First-principles data

DFT-PBEsol gives Y6N3S2O (C2/m) a formation energy from the elements of -2.11 eV/atom.